formula & space group & method & formation energy referenced to the Cm phases of Ga4BNP4 and In4BNP4 [meV/atom] \\
\hline
In3GaBNP4 & Cm & hybrid DFT (HSE06) & 7.291 \\
In2Ga2BNP4 & No. 8 & hybrid DFT (HSE06) & 36.37 \\